{"compound": "Mg-Co-Al compound MgCoAl4", "space_group": "Pmma", "system": "(211) face, NM calculation", "method": "r2SCAN", "work function [eV]": 4.26}
{"compound": "cobalt phosphide CoP", "space_group": "Pnma", "system": "(011) face", "method": "r2SCAN", "work function [eV]": 5.23}